Simulation summary

We ran DFT (r2SCAN) on TiCu$_4$ZnAl$_2$ (P4/mmm, No. 123) and found that its real part of the dielectric function at 633 nm is -2.9 and its imaginary dielectric function ε$_2$(633 nm) is 21.
When Mn$_2$PtAuSb$_2$ (R3m, No. 160) is calculated with DFT (r2SCAN), the bulk modulus B$_0$ is 102 GPa.